Simulation summary

- tetragonal Bi3O2S2Cl [I4mm, #107]: HSE theoretical band gap 1.2 eV
- orthorhombic TaO2I [Cmcm, #63], non-spin-polarized: r2SCAN+rVV10 theoretical band gap 1.3 eV
- rhombohedral CaMgP2 [R-3m, #166]: r²SCAN theoretical band gap 0.0 eV
- triclinic Tl4WO5 [P-1, #2]: HSE theoretical band gap 2.2 eV
- KPt2P2 [I4/mmm]: r²SCAN theoretical band gap 0.0 eV
- tetragonal SrFeAsH [P4/nmm, #129]: HSE theoretical band gap 1.1 eV
- tetragonal NbBO4 [I41/a, #88]: HSE theoretical band gap 4.0 eV
- tetragonal Li2Be(CN2)2 [I-42d, #122]: DD-r2SCANH theoretical band gap 7.2 eV